Simulation summary

3C-carborundum, Pt_Si defect, 3C polytype, charge 0, spin 1, about Cs symmetry, nucleus: Pt with 4 C at 2.04 to 2.05 Å, part of the defect and with the most spin by PBEsol on HSE06 geometries (remark: transition-metal guests' couplings missed their lab check; the ground state is unsure; much of the isotropic part may be the PAW potential's error; the orbital term is left out, and may be large) → ¹⁹⁵Pt isotropic hyperfine constant -212 MHz